Calculated properties

1. Ni<sub>3</sub>Mg<sub>3</sub>As<sub>4</sub> in #215: revTPSS (remark: doubtful) density of states within about 0.2 eV of the Fermi level 0.508 states/eV per atom
2. WTiN<sub>2</sub> in #166, pressure: 1.5 GPa: GGA-PBE density of states within about 0.2 eV of the Fermi level 0.529 states/eV per atom, mean Fermi velocity 6.047 10⁵ m/s
3. Al<sub>3</sub>Cu<sub>3</sub>Ni<sub>2</sub> in #99: BLYP density of states within about 0.2 eV of the Fermi level 0.391 states/eV per atom
4. ordered Hf<sub>0.2</sub>Ti<sub>0.8</sub>N in #87, under biaxial strain of -4.5% in the (100) plane: rev-vdW-DF2 density of states within about 0.2 eV of the Fermi level 0.402 states/eV per atom
5. MoPtNiAl3 in Amm2, +1.2% uniaxial strain along [100]: r²SCAN density of states within about 0.2 eV of the Fermi level 0.486 states/eV per atom, energy relative to the unstrained cell 0.665 meV/atom, uniaxial stress, positive in tension 1.622 GPa
6. fcc copper: PBE+D3(BJ) density of states within about 0.2 eV of the Fermi level 0.296 states/eV per atom, mean Fermi velocity 10.93 10⁵ m/s
7. Pt<sub>8</sub>PI in #81: GGA-PBE density of states within about 0.2 eV of the Fermi level 0.440 states/eV per atom
8. bismuth(III) sulfide in #166: GGA-PBEsol density of states within about 0.2 eV of the Fermi level 0.275 states/eV per atom
9. FeCo2 in P-6m2, at 8 GPa: GGA-PBEsol (remark: doubtful) density of states within about 0.2 eV of the Fermi level 1.307 states/eV per atom, spin polarisation near the Fermi level -6.88 %
10. NbTi<sub>3</sub>ZrN<sub>5</sub> in #107, +2.4% (001) biaxial strain, out-of-plane dimension fixed: GGA-PBEsol density of states within about 0.2 eV of the Fermi level 0.424 states/eV per atom, energy relative to the unstrained cell 25.02 meV/atom, mean in-plane stress, positive in tension 15.62 GPa
11. A15 GaNb<sub>3</sub>: GGA-PBEsol density of states within about 0.2 eV of the Fermi level 1.442 states/eV per atom
12. NbN in Fm-3m: DFT-LDA density of states within about 0.2 eV of the Fermi level 0.475 states/eV per atom
13. ordered In<sub>0.25</sub>Al<sub>0.75</sub> in #187: GGA-PBEsol (remark: doubtful) density of states within about 0.2 eV of the Fermi level 0.433 states/eV per atom, mean Fermi velocity 11.64 10⁵ m/s
14. Ti6GaPb in P-6m2: r²SCAN (remark: doubtful) density of states within about 0.2 eV of the Fermi level 0.719 states/eV per atom
15. Hf2PtCu in P4/mmm: r2SCAN+SOC (remark: doubtful) density of states within about 0.2 eV of the Fermi level 0.744 states/eV per atom
16. WSiC<sub>2</sub> in #31: DFT-LDA density of states within about 0.2 eV of the Fermi level 0.449 states/eV per atom